r2SCAN meta-GGA run on Ti11Fe25Ge12 (space group P4/mmm) (remark: the magnetic order is undecided) finished: largest site-resolved magnetic moment = 2.97 Bohr magnetons, magnetic polarization J = 0.08 T, absolute value of the spin polarization at E_F = 81 %, energetic preference for ferromagnetism over the lowest-lying alternative ordering = 0.0 meV per magnetic atom